First-principles data

* La6SiAs2Se3 (space group No. 12): r²SCAN+rVV10 bulk modulus B 71 GPa
* ScAsO3 (space group No. 15): r²SCAN shifted to the HSE06 gap refractive index in the long-wavelength limit 1.98, ε∞ 3.93, refractive index at 589 nm 2.03, Δn (long-wavelength limit) 0.111, birefringence at a wavelength of 589 nm 0.118, Abbe number 31
* CsNaNbBr6 (space group No. 163): r²SCAN+rVV10 formation energy per atom -1.40 eV per atom
* strontium orthosilicate (space group No. 11): r²SCAN shifted to the HSE06 gap absorption threshold for vertical transitions at α = 1 μm⁻¹ 6.75 eV, calculated energy difference ΔE (absorption onset minus band gap) 0.83 eV, absorption threshold for vertical transitions at α = 10 μm⁻¹ 7.34 eV, α_dir(589 nm) 0.00 per μm, theoretical maximum power conversion efficiency of a 0.5 μm thick solar cell from direct absorption 0.0 %